DFT results

a NiAs(10-10)/BiOCl(001) junction was studied in r2SCAN+rVV10 (remark: this method failed a lab check: work of separation), where its W_sep equals 0.27 J m-2.

Within r2SCAN+rVV10, a NaLuS2(0001)/ScAlN2(110) [wurtzite (10-10)] junction is found to have a W_sep of 0.87 J m-2, a shortest distance across the interface of 2.24 Å and a dipole-induced potential shift at the interface of -1.24 eV.

a MgAu(110)/AlF3(01-12) junction was studied in r2SCAN+rVV10 (remark: this method failed a lab check: work of separation), where its W_sep equals 0.82 J m-2.

Within r2SCAN+rVV10, a Sc2O3(110)/GaF3(10-14) junction is found to have a W_sep of 2.10 J m-2, a shortest distance across the interface of 1.87 Å and a dipole-induced potential shift at the interface of -4.27 eV.